At the PBEsol level, MgZrPdAg (F-43m) shows an elastic constant C44 of 45.99 GPa, a Poisson's ratio (Hill average) of 0.368, a longitudinal speed of sound in a polycrystal of 4.612 km/s, a transverse speed of sound in a polycrystal of 2.106 km/s and an elastic Debye temperature of 271.0 K.
According to HSE06+D3, an isolated sheet of Sn5S6Se4 (C2/m) (1 layer) has a cleavage energy of 0.21 J/m2.
At the HSE06 level, the (010) face of Ga2PAs (P21/m) (13.7 Å film) shows a calculated smallest direct gap of 1.389 eV. Measurements on GaP0.5As0.5 (alloy, F-43m) find a smallest direct gap of 2.04 eV (polycrystal, 1e+17 carriers per cm³, 300 K, electroreflectance).
According to HSEsol, P substituting for S (next to 2 Hf and 1 Zr) in HfZr2S3Te3 (P1) (1 in 12) has a density of states within about 0.4 eV of the Fermi level of 0.110 states/eV per atom.